Computed values

## beta-Si3N4 (P63/m), C on Si's site next to P on Si's site, charge -1, C1 symmetry, local vibrational mode: the 3rd highest of 5, in a phonon gap
PBEsol at r2SCAN's lattice results
remark: its lab check passed, but had no case like this
harmonic frequency ω: 815 cm⁻¹

## Al (Fm-3m), compressed along the [100] axis, cell otherwise free to relax
r2SCAN results
min. Al-Al distance at max. stress (neighbors defined at zero strain): 2.74 Å
maximum Al-Al distance at maximum stress among pairs that are neighbors at zero strain: 2.96 Å

## aqueous conversion of [Hf(CO3)(OH)2(H2O)3] (pentagonal bipyramidal, singlet, ligand bound by 2 O) to [Hf(HCO3)(OH)3(H2O)2] (octahedral, singlet, ligand bound by 1 O, protonated at O), balanced by liquid water; ligand, in any protonation state: carbonate
PBE0-D3(BJ)/SMD//B3LYP-D4 with no outer waters results
remark: not checked against measurements
standard Gibbs energy change (ΔG°, 25 °C): -7.0 kJ mol⁻¹

## the reaction Si(CH3)2(OC(CH3)(CHC(CH3)(O)))* → Si(CH3)(OC(CH3)(CHC(CH3)(O)))* + CH3* on Co(0001)
RPBE//rev-vdW-DF2 results
remark: not checked against measurements
reaction energy for separately adsorbed reactants and products: 0.01 eV

## gas-phase dissociative ionization e⁻ + AcOtBu → (CH3)3COC(O)CH2 + H⁺ + 2 e⁻, parent molecule: tert-butyl acetate
r2SCAN-D4//ωB97X-D3(BJ) results
0 K thermochemical threshold energy: 17.56 eV

## N-covered Ru(0001) at a coverage of 4.0 N atoms/nm², starting from the clean surface, removal of one surface atom as Ru(g), surface unit cell of 0.76 nm²
r2SCAN+rVV10 results
remark: not checked against measurements; an upper bound
energy cost of removal at the easiest site found, with any ligands abstracted from the surface: 8.99 eV

## clean (110) surface of tungsten, reaction PhPO3H2 → C6H6O3P* + H* (by C-H scission; PhPO3H2 = phenylphosphonic acid), 1.13 nm² surface unit cell
r2SCAN+rVV10 results
remark: this method missed its lab check on barriers
activation energy Ea referenced to the adsorbed state: 0.97 eV
transition-state level, with the zero of energy at the separated reactants: -3.48 eV

## an isolated pair of neutral Zr and Cs atoms, lowest electronic state found, spin-unrestricted
scalar-relativistic PBE0 results
remark: unlike r2SCAN's
2M_S at R = 0.45 Å: 3
2M_S at R = 1.5 Å: 3
2M_S at R = 1.6 Å: 3
2M_S at R = 2.6 Å: 3
2M_S at R = 2.8 Å: 3

## formation of Al(CH3O)* and CH3CH(CH2)CH3* from Al(CH3CH(CH2)CH3)(CH3O)* on the Al3Ta(110) surface terminated by aluminum
harmonic transition-state theory on RPBE//rev-vdW-DF2 results
remark: no saddle, and the path may rise further
log10 of the forward rate constant in s⁻¹ at 200 °C: 2.6
log10 of the forward rate constant in s⁻¹ at 300 °C: 4.5
log10 of the forward rate constant in s⁻¹ at 400 °C: 5.8
base-10 logarithm of the per-site reverse rate constant in s⁻¹ at 300 °C and unit coverages: 12.1

## antimony substituting for tin in a free-standing black-phosphorus-like puckered SnS monolayer
dielectric-dependent range-separated hybrid r2SCAN results
remark: the defect holds the carrier little better than the perfect sheet does; an unsure charge correction; such values missed their lab check
(−1/−2) CTL above the VBM: 3.00 eV
(−1/−2) CTL below the CBM: 0.08 eV
vacuum-aligned ε(-1/-2): -2.67 eV

## amorphous InGaZnO4, O atom (bonded to 2 In and 1 Ga; 2.73 Å from the defect) at interstitial H (charge -1; as H on metal; nearest metals In at 1.9 Å, In at 2.0 Å, Ga at 3.2 Å, Ga at 3.3 Å and Ga at 3.4 Å)
r2SCAN results
remark: such values missed their lab check; a learned potential made the glass; usually not the lowest form at this charge; includes a lasting rearrangement of the glass
¹⁷O quadrupole coupling C_Q (eQV_zz/h): 5.88 MHz
electric field gradient asymmetry parameter: 0.48

## SiHMe3 adsorbed on bare InP(110), coverage 0.68 per nm², intact
r2SCAN+rVV10 results
distortion energy of the surface on adsorption: 0.04 eV
distortion energy of the adsorbate, E_dist,ads: 0.05 eV
interaction energy between the deformed adsorbate and the deformed surface: -0.78 eV
ΔEc,nl on adsorption (nonlocal dispersion term): -0.28 eV

## amorphous AlN with one added La atom, Fermi level at the middle of the band gap
HSE06 on r2SCAN geometries results
remark: not checked against measurements; a learned potential made the glass
lowest-energy charge state: 1 e

## bare TiN(100), reaction HCOOH → CHO2* + H* (by C-H scission, on the surface's metal atoms), 1.16 nm² cell, gas at 10 Pa
transition-state theory on rev-vdW-DF2//r2SCAN+rVV10 results
remark: this method missed its lab check on sticking probabilities; with estimated vibrations
activation energy of the reaction from the adsorbed state, from the local Arrhenius slope at 250 °C: 1.17 eV
log10[k(250 °C)/s⁻¹] for the adsorbed precursor state reacting: 1.4
log10 of the rate constant of the reverse reaction in s⁻¹ at 250 °C: 8.4
lg of the reactive collision probability at the surface at 250 °C: -6.3

## the aqueous equilibrium [Cd(H2O)7]²⁺ + C2H8N2 ⇌ [Cd(C2H8N2)(H2O)4]²⁺ + 3 H2O, ligand, in any protonation state: ethylenediamine
r2SCAN-D4/SMD//B3LYP-D4 with no outer waters results
remark: the same calculation in ωB97M-V/SMD missed its lab check; the method's mean absolute error on like measurements is 8.8 log units
binding constant expressed as log10 K at 25 °C: 11.2

## e + BH2(OH) → H + BH(OH)+ + 2e (dissociative ionization, gas phase)
CCSD(T)//ωB97X-D3(BJ) results
remark: not checked against measurements
0 K thermochemical threshold energy: 11.38 eV